Simulation summary

* monoclinic In5 Te8 Zn1 in C2, neutral fluorine interstitial, 28-atom cell: DFT-r2SCAN maximum host-atom displacement 0.308 angstrom
* Zr2PtNi3Si4 in P-4m2, neutral Zr-on-Si antisite (site 2 of 3), 40-atom cell, from the pure elements: MS-B86bl (remark: doubtful: it includes the strain energy of another functional's geometry) formation enthalpy 2.2 eV
* Cd5SSe3Te in R3m: DFT-r2SCAN E_form -0.7 eV atom⁻¹
* triclinic Al3 As3 Ga5 P5 in P1, neutral gallium monovacancy (site 1 of 5), 32-atom cell: DD-r2SCANH (remark: doubtful: a missing or small moment may come from starting with too little spin, or none) theoretical highest occupied to lowest unoccupied eigenvalue gap 0.000 eV, net magnetic moment of the simulation cell (spin only) 0.000 Bohr magnetons, maximum local spin moment 0.000 Bohr magnetons
* monoclinic Bi2 Se1 Te2 in P21/m, (010)-oriented surface, 8.7 Å film: DFT-r2SCAN (remark: doubtful: the cells may differ in a second way, such as a distortion that only some of them made, so their differences needn't come from the stated change) conduction band minimum below the vacuum level 4.7 eV
* cubic In1 Rh1 Zn1 Zr1 in F-43m: SevenNet-l3i5 (machine-learned potential) polycrystalline shear modulus in the Voigt-Reuss-Hill approximation 22.75 GPa, Hill Young's modulus EH 64.40 GPa, stiffness matrix element C11 136.4 GPa, stiffness matrix element C12 122.0 GPa, stiffness matrix element C44 46.67 GPa, ν_VRH 0.415
* tetragonal Co4 Ga3 V1 in I4/mmm: DFT-PBEsol net magnetic moment μ 0.3 μB per atom
* orthorhombic Au1 Sr2 in Pnnm, (001)-oriented surface, 11.2 Å film: DFT-r2SCAN work function φ 2.7 eV
* Rb2SnZn2Te4 in C2/m: DFT-r2SCAN (remark: doubtful) electron effective mass 0.38 m_e
* orthorhombic Co1 H3 Lu1 in Cmcm, (100)-oriented surface, 5.3 Å film: DFT-HSE06 (remark: doubtful: it includes the strain energy of another functional's geometry) E_surf 1.0 J/m²
* orthorhombic B4 Fe3 Mn1 in Pmm2, ruthenium dopant on an iron site (site 3 of 3), 1 in 12: DFT-HSE06 (remark: doubtful: it includes the strain energy of another functional's geometry) substitution energy -0.7 eV
* hexagonal Cu5 Mg1 in P6/mmm, manganese dopant on a magnesium site, 1 in 6: AM05 (remark: doubtful: it includes the strain energy of another functional's geometry) substitution energy 1.6 eV
* MoPt2 in Immm, (001) surface, 12.4 Å film: DFT-r2SCAN E_surf 2.5 J/m²
* double perovskite La2ZnPtO6, (010)-oriented surface, 8.6 Å film: r2SCAN+D3(BJ) E_surf 1.7 J/m²
* rhombohedral Cl1 H1 Lu1 in R-3m, 2D slab, 2 layers: rVV10 cleaving energy 0.3 J/m²
* Sr3PbTe4 in P4/mmm, neutral Sr-on-Pb antisite, 32-atom cell, from the pure elements: DFT-HSE06 (remark: doubtful: it includes the strain energy of another functional's geometry) formation enthalpy -3.0 eV
* orthorhombic Br4 Fe1 Na2 in Cmmm, chlorine dopant on a bromine site (5-fold site), 25% Cl: M06-SX net magnetic moment of the simulation cell (spin only) 4 Bohr magnetons, maximum local spin moment 3.697 Bohr magnetons
* orthorhombic C2 U1 V1 in Pnma, (100)-oriented surface, 13.8 Å film: DFT-PBEsol (remark: doubtful: differences from other cells or methods may come from unequal k-meshes, smearings or other settings) maximum local spin moment 1.313 Bohr magnetons
* tetragonal Ge1 S2 in I-42d, iridium dopant on a germanium site, 6.25% Ir: DFT-PBEsol net magnetic moment of the simulation cell (spin only) 1 Bohr magnetons, maximum local spin moment 0.326 Bohr magnetons
* monoclinic Ba3 Br4 Cd4 Sb4 Sr1 in Pm: r2SCAN0 (remark: doubtful: it includes the strain energy of another functional's geometry) enthalpy of mixing ΔH_mix from the R-3m end members SrCdSbBr and BaCdSbBr -1.138 meV/atom
* cubic Al2 La1 Sc1 in Fm-3m: optB88-vdW D(E) averaged from about 0.4 eV below to about 0.4 eV above EF 0.554 states/eV per atom
* monoclinic Au2 Nb9 Pd25 in C2, far pair: PET-OMAD-S (machine-learned potential) pairwise interaction energy ΔE_int (positive = repulsive) 0.022 eV
* ScZnVO4 in Imma, neutral Sc-on-Zn antisite, 28-atom cell, from the pure elements: AM05 (remark: doubtful: it includes the strain energy of another functional's geometry) formation enthalpy -3.7 eV
* monoclinic O6 Sb2 U1 in C2/m, 2D slab, 1 layer: rVV10 cleaving energy 0.7 J/m²